Task: estimate the HSE12 result for Nb at the Pt position in monoclinic Cu1 O6 Pt1 Sr3 [C2/c, no. 15] (1/4 substitution) (remark: not the ground state).
Answer: computed ε(lowest unoccupied) − ε(highest occupied) 0.166 eV, total spin magnetic moment of the cell 3 μ_B and maximum local spin moment 0.747 μ_B

Task: estimate the HSE result for Pt at the Ag position (next to 3 Te) in hexagonal Ag2 Rb2 Se1 Te1 [P6̄m2, no. 187] (1/8 substitution).
Answer: computed ε(lowest unoccupied) − ε(highest occupied) 0.000 eV

Task: estimate the GGA-PBEsol result for Ta at the Ga position in rhombohedral Ga1 S1 [R3̄m, no. 166] (1/14 substitution).
Answer: computed ε(lowest unoccupied) − ε(highest occupied) 0.321 eV

Task: estimate the PBEsol+D3(BJ) result for neutral Sn on the Se site in triclinic K2 Se1 Sn1 Te1 [P1̄, no. 2] (simulation box of 30 atoms).
Answer: computed ε(lowest unoccupied) − ε(highest occupied) 0.367 eV

Task: estimate the r²SCAN result for Co at the Pt position (site 1 of 3) in monoclinic Ba1 P3 Pt2 [P2₁/c, no. 14] (1/8 substitution).
Answer: computed ε(lowest unoccupied) − ε(highest occupied) 0.036 eV

Task: estimate the HSE result for Sr at the Ba position (10-fold site) in monoclinic Ba2 Bi2 Ge1 [C2/m, no. 12] (1/12 substitution).
Answer: computed ε(lowest unoccupied) − ε(highest occupied) 0.000 eV

Task: estimate the HSE06+D3(BJ) result for neutral H in an interstitial position in trigonal Br6 Li2 Pd1 [P3̄1m, no. 162] (simulation box of 27 atoms).
Answer: computed ε(lowest unoccupied) − ε(highest occupied) 0.000 eV

Task: estimate the HSE result for a neutral missing N atom (site 2 of 4) in monoclinic Al3 Ga5 N4 P4 [Pm, no. 6] (simulation box of 32 atoms).
Answer: computed ε(lowest unoccupied) − ε(highest occupied) 0.000 eV